At the an optimally tuned hybrid with spin-orbit coupling level, InTeF7 in P21 shows a calculated E_gap of 7.58 eV. According to a test of r²SCAN+rVV10's magnetic order (no splitting calculated), tetragonal Cs₃MnI₅ in #140 has an average altermagnetic splitting ⟨ΔE⟩ from HSE06 of 0.000 eV. At the DFT (r2SCAN) level, Na2CoO3 in C2/m shows a calculated minimum vertical gap between the valence and conduction bands of 0.41 eV. At the r²SCAN+U level, monoclinic LiVF₅ in #15 shows a mean atomic volume of 12.2 Å^3/atom.